DFT results

crystal  case  method  remark  300 K lattice thermal conductivity at a defect density of 1E17 cm-3 [W m⁻¹ K⁻¹]  lattice thermal conductivity at 300 K for a defect concentration of 1 × 10¹⁸ cm⁻³ [W m⁻¹ K⁻¹]  κL at 300 K with 1 × 10¹⁹ defects/cm³ [W m⁻¹ K⁻¹]  lattice thermal conductivity at 300 K for a defect concentration of 1 × 10²⁰ cm⁻³ [W m⁻¹ K⁻¹]
3C-SiC  Sn atom occupying a Si lattice site (SnSi), uncharged  r2SCAN + T-matrix and Boltzmann transport  this method missed its lab check; may not be converged in the phonon mesh  500  472  378  210